Calculated properties

strontium on the hafnium sublattice at the 90-degree head-to-tail (011) domain wall in Pca21-phase HfO2, twin law (a,c,b) exchanging the b and c axes, defect in the -2 charge state at (0, 0, 0) of the nonpolar parent structure, one every 74 Å² of wall, wall migration path keeping each O in its own cation tetrahedron by r²SCAN on r²SCAN+rVV10 geometries (remark: not checked against measurements) -> barrier for the same area of wall without the defect 0.064 eV
monoclinic (P21/c) Hf0.5Zr0.5O2 with Be on 3.12% of the cation sites and compensating vacancies on 1.56% of the O sites, clamped to the polar phase's (111) plane at 0% biaxial strain, in its own lowest orientation, one quasi-random Zr16Hf15BeO63 cell by r2SCAN (remark: not checked against measurements; the monoclinic phase is strongly distorted) -> energy relative to the polar Pca21 film 20.8 meV per formula unit
V_O near the Al2O3/In0.5Ga0.5As(001) interface (As-terminated In0.5Ga0.5As), 5.2 Å into the amorphous Al2O3 from interface 1, the upper As-terminated (001) face of In0.5Ga0.5As against Al2O3, total charge 0, reaction: the O vacancy + H2 → 2 H on its cations by r²SCAN+rVV10 (remark: one path at one site in one model; not checked against measurements) -> forward barrier 0.42 eV, reverse barrier 1.84 eV, reaction energy (final less initial state) -1.42 eV
EtOH adsorbed on α-cristobalite SiO2(101) with 4.9 NH2 per nm², associative (non-dissociative) adsorption at 0.61 nm⁻² by RPBE-D3//r²SCAN+rVV10 (remark: not checked against measurements; the surface is metastable, as it has a lower form) -> adsorption energy (negative if bound) -0.63 eV
amorphous In-Ga-Zn oxide (In:Ga:Zn = 5:1:6), O atom (bonded to 1 In, 1 Ga and 1 Zn; to 2 In, 1 Ga and 1 Zn without the defect; 3.03 Å from the defect) at interstitial H (charge +1; as a hydroxyl; nearest metals Ga at 2.4 Å, In at 2.6 Å, Zn at 2.9 Å, In at 3.1 Å and In at 3.2 Å) by r2SCAN (remark: such values missed their lab check; a learned potential made the glass) -> quadrupole coupling C_Q of ¹⁷O -3.64 MHz, field-gradient asymmetry η 0.79
amorphous In-Ga-Zn-O (In:Ga:Zn = 5:1:3), O atom (bonded to 2 In and 2 Zn at 1.97 to 2.16 Å), quenched structure 5, no defects by r²SCAN with semicore states (remark: such values missed their lab check; a learned potential made the glass) -> quadrupole coupling C_Q of ¹⁷O -1.68 MHz
pristine iridium (111) substrate, C atom (in C4H10AlO; bonded to 3 H and Al) of the adsorbed product of the step AlMe2(OiPr) → AlMe(OiPr)* + Me*, surface coverage 0.98 nm⁻² by r²SCAN on r²SCAN+rVV10 geometries (remark: the product may have lower forms) -> Bader charge of C (ground state) -0.69 e, Bader charge of C (with the core hole, counting its charge) -1.36 e, adsorbate's gain of Bader electrons with the core hole (which overstates the charge transfer) 0.52
one Se atom on free-standing 1H-MoS2 monolayer doped with one O on an upper-face S site by HSE06-D3(BJ) on r²SCAN+rVV10 geometries (remark: r2SCAN+rVV10 missed the one such barrier measured; bonds of the sheet break open; new bonds form within the sheet; the atom probably desorbs more easily than it passes; partly strain, at r2SCAN+rVV10's lattice constant) -> barrier to pass through the sheet from where it lands (from above) 6.45 eV, barrier to pass through the sheet from where it lands (from below) 6.44 eV
2H-WS2 (P63/mmc) with Fe on 4.17% of the W sites (7.7×10²⁰ cm⁻³), bulk layered crystal, periodic array of neutral dopants, at the undoped r2SCAN+rVV10 lattice, site symmetry -6m2, no spin-orbit coupling by r²SCAN on r²SCAN+rVV10 geometries (remark: not checked against measurements; another form is close in energy, and other methods may prefer it; the valence band edge is ill-defined) -> mean energy of the lowest minority-spin Fe d level in the conduction band (above the valence band edge) 1.30 eV, bottom of the lowest minority-spin Fe d level in the conduction band (above the valence band edge) 1.03 eV, top of the lowest minority-spin Fe d level in the conduction band (above the valence band edge) 1.60 eV, filling of the lowest minority-spin Fe d level in the conduction band 0.0 %, share on Fe of the lowest minority-spin Fe d level in the conduction band 56 %
pristine platinum (111) substrate, surface Pt atom (bonded to 9 Pt, and to Ga of the adsorbate; 0.1 Å above the adsorbate-free surface's top heavy atom; one of 3 alike) beside reacted GaMe3 (split into CH3Ga (on Pt) and 2 × CH3 (on Pt)), surface coverage 0.94 nm⁻² by r²SCAN on r²SCAN+rVV10 geometries (remark: other products may be lower) -> Bader charge of Pt (ground state) -0.22 e, Bader charge of Pt (with the core hole, counting its charge) -0.13 e
reaction AlH3(N(CH3)3)* → AlH3* + N(CH3)3* on Mo(110) precovered with 3.6 N(CH3)2 per nm², surface cell area 1.12 nm² by harmonic transition-state theory on rev-vdW-DF2 (remark: this method missed its lab check on clean surfaces' barriers; the layer rearranges into a higher form than its reference, and a lower one may exist; no saddle, and the path may rise further; may be too fast, as any rise to the separated fragments isn't counted) -> log10 of the reaction probability per collision from the gas (300 °C, if the layer doesn't block it) 0.0
C substituting for Si at the tetragonal MoSi2(110)/N-terminated TiN(111) coincidence interface, substitutional at the most loosely packed Si site, 0.71 nm² per solute, 4:9 supercell matching, rotation 0.1°, in-plane strain in TiN of 0.9% and 0.6% by r2SCAN (remark: not checked against measurements; an idealized interface, with no sites tried inside the TiN) -> segregation energy from a substitutional site in bulk MoSi2 (negative if bound) -0.28 eV
a-Ga-Zn-O (cation ratio Ga:Zn = 1:1), O atom (bonded to 1 Ga and 2 Zn; 3.65 Å from the defect) at interstitial H (charge -1; as a hydroxyl; nearest metals Zn at 2.5 Å, Ga at 2.6 Å, Ga at 2.6 Å, Zn at 2.7 Å and Zn at 2.9 Å) by r2SCAN (remark: such values missed their lab check; a learned potential made the glass; metals trap two of the electrons) -> quadrupole coupling C_Q of ¹⁷O 5.29 MHz, field-gradient asymmetry η 0.23
gaseous W(SiMe3)F5, name: pentafluoro(trimethylsilyl)tungsten by binary-encounter-Bethe (BEB) theory on G0W0 levels//ωB97X-D3(BJ) (remark: not checked against measurements) -> total electron-impact ionization cross section at 10 eV 0.0181 Å², total electron-impact ionization cross section at 12 eV 0.303 Å², total electron-impact ionization cross section at 15 eV 1.41 Å², total electron-impact ionization cross section at 20 eV 5.76 Å², total electron-impact ionization cross section at 30 eV 13.0 Å², total electron-impact ionization cross section at 50 eV 19.6 Å²
the reaction AlH(Cp)* → Al(Cp)* + H* on Al-terminated D023-ZrAl3(110) by rev-vdW-DF2 (remark: this method missed its lab check) -> activation barrier from the adsorbed reactant 0.19 eV
thermal ALD of Cu on Cu(111) from Cu(dmap)2, then AlH3(N(CH3)3), doses: 10 Pa for 2 s then 100 Pa for 10 s, with 5 s purges, dmap: 1-dimethylamino-2-propoxide by a mean-field microkinetic model on rev-vdW-DF2 (worse than guessing on published processes) (remark: this model missed its lab check; deposition by the precursor itself is probably false at low temperatures; the precursor already loosens a ligand as it lands; the model has no sink for the precursor's carbon, so any that stays limits growth; unlimited, CVD-like growth from an endless supply of gas, off the film's composition; the co-reactant alone keeps depositing its own metal) -> net Cu growth per cycle (100 °C) 1000 atoms/nm², net Cu growth per cycle (200 °C) 14000 atoms/nm², net Cu growth per cycle (300 °C) 130000 atoms/nm², net Cu growth per cycle (400 °C) 120000 atoms/nm²
amorphous In-Zn oxide (In:Zn = 5:1), O atom (neighbours In at 2.10 Å (which has 5 O), In at 2.14 Å (5 O), In at 2.19 Å (5 O); 3.18 Å from the defect) at an O vacancy (charge +2; the missing O was bonded to 3 In; nearest metals In at 2.3 Å, In at 2.5 Å, In at 3.2 Å, In at 3.6 Å and In at 3.7 Å), 1 eV broadening, energy scale calibrated to ZnO's measured peak by LAK with a full core hole on r²SCAN geometries (remark: such values missed their lab check; a learned potential made the glass; includes a lasting rearrangement of the glass) -> peak energy of the O K-edge absorption (5th of 7 peaks) 538.7 eV, peak energy of the O K-edge absorption (6th of 7 peaks) 543.4 eV, peak energy of the O K-edge absorption (7th of 7 peaks) 545.4 eV
cubic SrTiO3 (STO) (No. 221), (111) cleavage, cubic perovskite, asymmetric cleavage splitting one layer's atoms between the two halves, one face O-terminated, the other Sr+O-terminated by r2SCAN (remark: in r2SCAN the structure is unstable, or nearly so, even before it's strained; this cut was chosen for its relaxed work, and a flat one may break fewer bonds) -> density of broken bonds 41.6 per nm²
heavily In-doped Si3Ge (P-4m2) with 3.12% substitution on the Ge sublattice (3.8×10²⁰ cm⁻³), chemically ordered alloy, periodic neutral impurities, r2SCAN lattice of the undoped host, spin-orbit coupling neglected by r2SCAN (remark: not checked against measurements) -> Fermi level below the valence band edge (undoped host with as many holes in rigid bands) 0.187 eV, density of states at the Fermi level (undoped host with as many holes in rigid bands) 3.4e+21 per eV per cm³
monoclinic InGaZnO4 (IGZO) (No. 10), pair made of a Zn antisite on the Ga site and a Ga vacancy defect, ordered cations, spin moment of 2 μB in the 0 charge state and 1 μB in the -1 charge state by r2SCAN (remark: this method missed its lab check) -> transition level above valence band (0/-1) 0.75 eV, transition level below conduction band (0/-1) 1.04 eV
GaP (gallium(III) phosphide), Ge substituting for P, net magnetization 1 μB (q = 0), 0 μB (q = -1) by HISS (remark: from an extrapolated curve; such values missed their lab check) -> relaxation energy (charge 0, from the geometry of charge -1) 0.21 eV, Huang Rhys factor (charge 0, from the geometry of charge -1) 9.5
adsorbed cobalt cluster of 5 atoms on single-layer MoTe2, not reacted with the substrate by rev-vdW-DF2 (remark: the same calculation in r2SCAN+rVV10 missed its lab check; an atom lies within the surface; rests on an intact structure that is metastable against reacting with the surface; the flat form isn't level) -> energy of the heaped or upright form less the flat-lying form -1.09 eV
(100) surface of TiN, bare before 2.8 N per nm² were replaced by O, recoil ejection of Ti from the surface, kick along the outward normal to Ti, 3 Ti-N and 2 Ti-O bonds to the surface, 0.22 Å below the highest atom, 0.71 nm² cell at 0 K, one trajectory at 8.224 eV recoil by r²SCAN molecular dynamics -> magnetic moment within the Ti's atomic spheres (at 9.3 fs) 0.84 μB, magnetic moment within the Ti's atomic spheres (at 19.67 fs) 1.31 μB, magnetic moment within the Ti's atomic spheres (at 29.48 fs) 1.65 μB, magnetic moment within the Ti's atomic spheres (at 43.69 fs) 2.00 μB, magnetic moment within the Ti's atomic spheres (at 60.44 fs) 2.30 μB, magnetic moment within the Ti's atomic spheres (at 82.9 fs) 2.42 μB
hydroxylated w-ZnO(0001) with a bridging OH density of 5.6 nm⁻², band of the bend of OH bonded to Zn (one mode per cell) at the reacting site after the step O-H* + HfCl4 → O-HfCl3* + HCl, cell area 1.1 nm² by rev-vdW-DF2 (remark: not checked against measurements; the slab has an unscreened polarization field; the product may have lower forms) -> infrared intensity (per cell, field normal to the surface) 6.4 km/mol